GGA-PBEsol predicts that the band of the Si-N stretch of NH2 bonded to Hf and Si (one mode per cell) at the reacting site after the step N-H* + HfCl4 → N-HfCl3* + HCl on a-Si3N4 with NH2 and NH surface densities of 4.3 and 4.3 nm⁻² (computational cell 1.2 nm² in area) (remark: one small patch, and a learned potential made the glass; the product may have lower forms) has a mean length of the stretching bonds of 1.779 Å.

r²SCAN predicts that an O atom (bonded to 1 Ga and 2 Zn; 3.68 Å from the defect) at an O vacancy with one H 2.5 Å away (charge -1; as H on metal; the missing O was bonded to 1 Ga and 3 Zn; the metals nearest to the vacant site are Ga at 1.6 Å, Zn at 1.6 Å, Zn at 1.7 Å, Zn at 2.5 Å and Ga at 3.2 Å) in amorphous Ga-Zn oxide (Ga:Zn = 1:5) (remark: not checked against measurements; a learned potential made the glass; metals trap two of the electrons, and in HSE06 such forms are almost never as stable as charge +1; without the cell's charged background, about 0.2 eV higher per unit of positive charge; with the core hole its sign may differ) has an initial-state O 1s binding-energy shift (relative to its element's mean in the defect-free film) of -0.36 eV and an initial-state O 1s binding-energy shift (relative to the same atom without the defect) of 0.16 eV.

harmonic transition-state theory on r2SCAN+rVV10//rev-vdW-DF2 gives NbF5* → NbF4* + F* on H-precovered, Si-terminated NbSi2(10-12) (9.8 H/nm²) (slab area 1.53 × 10⁻¹⁴ cm² per cell) (remark: the same calculation in rev-vdW-DF2 missed its lab check on clean surfaces' barriers; it may split as it lands; the layer rearranges into a higher form than its reference, and a lower one may exist; may be too fast, as any rise to the separated fragments isn't counted) a log10 of the forward rate constant in s⁻¹ (200 °C) of 7.4, a log10 of the forward rate constant in s⁻¹ (300 °C) of 8.1 and a log10 of the forward rate constant in s⁻¹ (400 °C) of 8.6.

r²SCAN predicts that diffusion of the pair of substitutional C and a vacancy on Si sites in bulk MnP-type NiSi (remark: not checked against measurements) has a migration barrier of 0.84 eV.

r2SCAN+rVV10 + harmonic transition-state theory on rescaled rev-vdW-DF2 geometries and vibrations gives N migration toward the interior of rhodium at its stepped (211) surface (θ_N = 1.4 atoms/nm², lowest surface minimum → lowest subsurface minimum ≤ 2.15 Å deep) (remark: the same calculation in rev-vdW-DF2 missed its lab check; the slab may have a lower magnetic state) a log10 of the rate constant in s⁻¹ (200 °C) of -3.9, a log10 of the rate constant in s⁻¹ (300 °C) of -0.9 and a log10 of the rate constant in s⁻¹ (400 °C) of 1.1.

TASK on r2SCAN geometries predicts that Na-substituted ZnSe (F-43m, Zn-site dopant fraction 6.25%, dopant concentration 1.4×10²¹ cm⁻³) (periodic neutral impurities, r2SCAN lattice of the undoped host, spin-orbit coupling neglected) (remark: not checked against measurements) has a band velocity relative to the undoped band's (corrected for the array's band folding, at the Fermi surface) of 0.82, a spectral weight kept by the unfolded band (at the Fermi surface) of 78 %, a share of the band on Na (at the Fermi surface) of 0.2 % and a share of the band on the replaced atom before doping (at the Fermi surface) of 1.5 %.

RPA@PBEsol//r2SCAN+rVV10 predicts that RuO4 adsorbed on chlorinated m-HfO2(-111) (2.3 nm⁻² terminal Cl, 6.9 nm⁻² bridging Cl) (non-dissociative adsorption, θ = 0.76 nm⁻²) (remark: not checked against measurements) has an adsorption energy (negative if bound) of -0.31 eV.

HSE06 on r2SCAN geometries gives an O atom (bonded to 3 In and 1 Ga; to 4 In without the defect; 3.62 Å from the defect) at interstitial H (charge +1; as a hydroxyl; nearest metals In at 2.8 Å, Zn at 2.8 Å, In at 2.9 Å, Ga at 3.4 Å and In at 3.7 Å) in amorphous In-Ga-Zn oxide (In:Ga:Zn = 10:1:1) (remark: such values missed their lab check; a learned potential made the glass; includes a lasting rearrangement of the glass) a quadrupole coupling C_Q of ¹⁷O of -3.77 MHz.

GGA-PBEsol gives the band of the bend of OH bonded to Si (mixed with the Si-O stretch of OH bonded to Si; motion of the slab's own bonds; 2 modes per cell) at the reacting site before the step O-H* + SiMe3(OEt) → O-SiMe2(OEt)* + CH4 on α-cristobalite SiO2(101) with 4.9 single silanols per nm² (1.6 nm² cell) (remark: not checked against measurements; rough, from few k-points) an infrared intensity (per cell, summed over both in-plane directions) of 190 km/mol.

harmonic transition-state theory on optB88-vdW//rev-vdW-DF2 predicts that the reaction Ni(CH2CHCH2)2* → Ni(CH2CHCH2)(CH2CHCH)* + H* on Si-terminated NiSi2(111) precovered with 7.8 H per nm² (1.15 nm² cell) (remark: the same calculation in rev-vdW-DF2 missed its lab check on clean surfaces' barriers; the layer rearranges into a higher form than its reference, and a lower one may exist; the barrier may be too high, as the path starts above the reactants' lowest state; may be too fast, as any rise to the separated fragments isn't counted) has a log10 of the forward rate constant in s⁻¹ (200 °C) of -5.6, a log10 of the forward rate constant in s⁻¹ (300 °C) of -2.3 and a log10 of the forward rate constant in s⁻¹ (400 °C) of -0.1.

r2SCAN on r2SCAN+rVV10 geometries predicts that a surface Ta atom (bonded to 10 Ta, and to B of the adsorbate; level with the adsorbate-free surface's top heavy atom; Ta-Ta 2.73 to 3.39 Å, Ta-adsorbate B 2.26 Å) beside reacted BCl3 (split into BCl (on Ta) and 2 × Cl (on Ta)) on bare Ta(110) (coverage 0.81 per nm²) (remark: other products may be lower) has a Bader charge of Ta (ground state) of 0.10 e and a Bader charge of Ta (with the core hole, counting its charge) of -0.63 e.

HISS gives interstitial H atom in the vicinity of the a-La2O3/a-SiO2 interface (site in a-La2O3 at 4.0 Å from interface no. 1, bound to 1 O in the +2 state and to 2 La in the -1 state, Fermi energy at the a-La2O3 valence band edge, vs. H2 molecules) (remark: one site in one model; not checked against measurements) a formation energy (charge +1) of -3.94 eV.

r2SCAN-D4//ωB97X-D3(BJ) predicts that the product complex of the gas-phase abstraction Cu(acac)2 + NH2 → Cu(CH3C(O)CHC(CH2)O)(acac) + NH3 (triplet; acac: acetylacetonate) (remark: not checked against measurements) has an enthalpy at 298 K relative to the separated reactants of -89.6 kJ/mol.

rev-vdW-DF2 with HSE06 band edges gives beryllium replacing aluminum (Be_Al) in InAlP2 (indium aluminum phosphide) [#115] (chemical potentials referenced to the elemental phases) (remark: not checked against measurements) a formation energy with Fermi level in mid gap of 0.73 eV and a most stable charge with Fermi level in mid gap of -1 e.

r²SCAN predicts that the magnesium-magnesium pair (Mg_Zr–Mg_Zr) in monoclinic O2Zr (charge -2, atom: O with 1 O at 1.49 Å, 1 Mg at 2.04 Å and 1 Zr at 2.23 Å, 2.0 Å from the defect) has a Bader charge of O (ground state) of -0.73 e and a change in the Bader charge of O (from the perfect crystal) of 0.57 e.

PW6B95-D3(BJ)//ωB97X-D3(BJ) predicts that the reactant complex of the gas-phase reaction MoO2Br2 + Si(NH2)3 → MoOBr2 + Si(O)(NH2)3 (doublet; second reactant: a molecular model of a K centre, which is a threefold Si with an unpaired electron; surface modeled: silicon nitride) (remark: not checked against measurements) has an enthalpy at 298 K relative to the separated reactants of -110.3 kJ/mol.

HSE06 band edges on the r2SCAN+rVV10 line-up gives a short-circuited VN(111)/ZnO(0001)/VN(111) capacitor with a wurtzite film and V-terminated electrodes (monodomain film 8 cation layers thick, rock-salt-type VN strained into registry with it) (remark: this method missed its lab check; an electrode reconstructed; an interface reacted; carriers spilled into the film in r2SCAN+rVV10, so barriers and fields reflect a pinned band edge, not the interface) an electron barrier (interface that the polarization points away from) of -0.60 eV, an electron barrier (interface that the polarization points toward) of 0.67 eV, a hole barrier (interface that the polarization points away from) of 3.14 eV and a hole barrier (interface that the polarization points toward) of 1.88 eV.

PW6B95-D3(BJ)//ωB97X-D3(BJ) gives the addition reaction RuOF4 + SiH2Cl2 → Ru(SiH2ClO)ClF4 in the gas phase (remark: not checked against measurements; spin-contaminated; part of the path wasn't followed, so the barrier may be higher) an activation enthalpy at 298 K (from separated reactants, singlet path) of 126.0 kJ/mol.

HSE gives the hafnium-vacancy pair (Hf_Ga–V_Ga) in beta-Ga2O3 [#12] (charge -1, spin 1/2, on the Ga site with 4 O at a mean 1.84 Å and the Ga site with 4 O at a mean 1.84 Å, about Cs symmetry, nucleus: Ga with 4 O at 1.83 to 1.86 Å, 3.27 Å from the atom with the most spin, mean of 2 alike) (remark: this charge is never the stable one; the isotropic part lacks core polarization) a principal ⁶⁹Ga hyperfine value (smallest in size) of -2.71 MHz, a principal ⁶⁹Ga hyperfine value (middle in size) of -3.79 MHz and a principal ⁶⁹Ga hyperfine value (largest in size) of -4.04 MHz.

HSE06 on r2SCAN+rVV10 geometries gives Ti-doped 2H-WSe2 (P63/mmc, 12.5% of W sites substituted, 2.0×10²¹ cm⁻³) (layered crystal in bulk form, neutral dopant superlattice, r2SCAN+rVV10 cell parameters of the undoped host, SOC excluded) (remark: not checked against measurements; the valence band edge is ill-defined) a theoretical mean energy of the impurity band in the gap (above the valence band edge) of 0.17 eV, a theoretical bottom of the impurity band in the gap (above the valence band edge) of 0.06 eV, a theoretical top of the impurity band in the gap (above the valence band edge) of 0.53 eV, a filling of the impurity band in the gap of 0.0 %, a share on Ti of the impurity band in the gap of 19 % and a share on Ti's neighbors of the impurity band in the gap of 17 %.

HSE gives copper replacing silicon (Cu_Si) in 3C-CSi [#216] (3C polytype, charge +1, spin 1, about C3v symmetry, nucleus: Cu with 4 C at 2.00 to 2.03 Å, part of the defect and with the most spin) (remark: transition-metal guests' couplings missed their lab check; the orbital term is left out, and may be large) an axial ⁶³Cu hyperfine coupling b (A∥ = a + 2b) of -55.5 MHz.

harmonic transition-state theory on r2SCAN+rVV10//rev-vdW-DF2 gives the dissociation of adsorbed CH3CH(CH3)OH into adsorbed CH3CH(CH2)OH and H on Mo(110) with 1.7 preadsorbed ethylbenzene molecules per nm² (1.75 nm² cell, PhEt: ethylbenzene) (remark: the same calculation in rev-vdW-DF2 missed its lab check on clean surfaces' barriers; the search may have missed a lower arrangement of the layer; may be too fast, as any rise to the separated fragments isn't counted) a log10 of the forward rate constant in s⁻¹ (200 °C) of 5.9, a log10 of the forward rate constant in s⁻¹ (300 °C) of 7.1 and a log10 of the forward rate constant in s⁻¹ (400 °C) of 8.0.

HSE06-D3(BJ)//r2SCAN+rVV10 predicts that the reaction Zr(Me2amd)3* + F* → Zr vacancy + ZrF(Me2amd)3(g) (Me2amd = N,N'-dimethylacetamidinate) at a top Zr atom (originally bonded to 6 F) on β-ZrF4(-111) (1.80 nm² cell) (remark: not checked against measurements) has a desorption energy of the etch product of 3.02 eV.

a mean-field microkinetic model on optB88-vdW//rev-vdW-DF2 (worse than guessing on published processes) gives plasma-free ALD of Al3Sc on Al/Sc-terminated Al3Sc(111) using Sc(N(CH3)2)3 followed by Al(CH3)2Cl and then H2 (doses: 10 Pa for 2 s then 100 Pa for 10 s then 100 Pa for 10 s, with 5 s purges) (remark: this model missed its lab check; growth from the precursor alone may be false; the model has no sink for the precursor's carbon, so any that stays limits growth; saturation is unsure, as dense layers rebuild the surface; no growth of Al3Sc, with solid C favoured; that may be false, as this functional puts deposition too far uphill; the co-reactant alone keeps depositing its own metal; not yet steady) a net Al growth per cycle (300 °C) of 0.00 atoms/nm².

rev-vdW-DF2 predicts that the band of the Al-C stretch of CH3 bonded to Al (mixed with the rock of CH3 bonded to Al; one mode per cell) at the reacting site after the step AlMe3 → AlMe2* + Me* on clean Ru(0001) surface (computational cell 1.0 nm² in area) (remark: the product may have lower forms) has a mean length of the stretching bonds of 1.963 Å.

r²SCAN predicts that the scandium-tungsten pair (Sc_Hf–W_Hf) in HfZrO4 (hafnium zirconium oxide) [#7] (chemically ordered alloy, most stable configuration at every charge state) (remark: not checked against measurements) has a transition level above valence band (0/-1) of 2.96 eV, a pressure coefficient of the transition level's height above the valence band (0/-1) of 13 meV/GPa and a pressure coefficient of the transition level's depth below the conduction band (0/-1) of 0 meV/GPa.

r²SCAN gives a Zn atom (bonded to 5 O; to 6 O without the defect; 2.55 Å from the defect) at an O vacancy with one H 3.7 Å away (charge -1; as H on metal; the missing O was bonded to 4 In; the metals nearest to the vacant site are Ga at 1.7 Å, In at 1.7 Å, In at 1.8 Å, In at 3.2 Å and Zn at 3.6 Å) in amorphous In-Ga-Zn oxide (In:Ga:Zn = 4:1:1) (remark: such values missed their lab check; a learned potential made the glass; it may ionize in a larger cell; metals trap two of the electrons, and in HSE06 such forms are almost never as stable as charge +1) a quadrupole coupling C_Q of ⁶⁷Zn of 17.8 MHz and a field-gradient asymmetry η of 0.22.

PBEsol with a finer k-mesh on r2SCAN+rVV10 geometries gives the short-circuited TaN(111)/Pca2_1-Hf0.5Zr0.5O2(001)/TaN(111) heterostructure with each electrode terminated by its Ta plane (8 cation planes thick, ordered alloy, rock-salt TaN strained to fit the film, abrupt single-domain model, polarization counted from cubic fluorite, with 1/2 O removed and 1/2 F added for each outermost cation at its top interface, at the bottom electrode) (remark: the same calculation in r2SCAN+rVV10 missed its lab check; an electrode reconstructed; includes any change in the interface's bonding) a change in the electron barrier on polarization switching (pointing away from the electrode minus toward it) of -0.83 eV.

LAK with a full core hole on r2SCAN geometries gives an O atom (neighbours Ga at 1.83 Å (which has 4 O), Ga at 1.92 Å (5 O), In at 2.12 Å (6 O); 3.65 Å from the defect) at an O vacancy (charge 0; the missing O was bonded to 1 In and 2 Ga; nearest metals In at 1.2 Å, Ga at 1.6 Å, Ga at 3.2 Å, Ga at 3.3 Å and Ga at 3.4 Å) in amorphous In-Ga-Zn-O (In:Ga:Zn = 1:4:1) (1 eV line broadening, absolute energy scale set by the measured peak of ZnO) (remark: such values missed their lab check; a learned potential made the glass; includes a lasting rearrangement of the glass) an onset of the O K-edge absorption (where the cross-section reaches 0.25 Mb) of 531.90 eV, a centroid of the O K-edge absorption (over 528 to 548 eV) of 538.97 eV, a peak energy of the O K-edge absorption (1st of 2 peaks) of 533.9 eV and a peak energy of the O K-edge absorption (2nd of 2 peaks) of 540.9 eV.

r2SCAN+rVV10//rev-vdW-DF2 predicts that the reaction CH2C* → CH2* + C* on Al/Ru-terminated RuAl(110) (remark: not checked against measurements; the slab's lower magnetic state isn't used) has a reaction energy (each species adsorbed separately) of 0.03 eV.

r2SCAN+rVV10 predicts that antipolar orthorhombic (Pbca) ZrO2 with Sc on 12.5% of the cation sites and compensating vacancies on 3.12% of the O sites (clamped to the polar phase's (001) plane at 0% biaxial strain, in its own lowest orientation, one quasi-random Zr28Sc4O62 cell) has an effective coordination number of Sc of 6.4, a mean bond length of Sc of 2.144 Å, an effective coordination number of Zr of 6.6, a mean bond length of Zr of 2.144 Å, an effective coordination number of O of 3.4 and a mean bond length of O of 2.145 Å.

r2SCAN with a full core hole gives an O atom (neighbours Zn at 1.95 Å (which has 4 O), Zn at 2.03 Å (5 O), Zn at 2.11 Å (4 O), In at 2.19 Å (5 O); 1.75 Å from the defect) at an O vacancy (charge +2; the missing O was bonded to 1 In and 2 Zn; nearest metals Zn at 2.2 Å, In at 2.2 Å, Zn at 2.2 Å, Zn at 2.5 Å and Zn at 2.8 Å) in amorphous ternary oxide containing indium and zinc in a mole ratio of 1 to 3 (remark: such values missed their lab check; a learned potential made the glass) a shift of the onset of the O K-edge absorption (relative to the same atom without the defect) of 0.02 eV and a shift of the centroid of the O K-edge absorption (relative to the same atom without the defect) of -0.56 eV.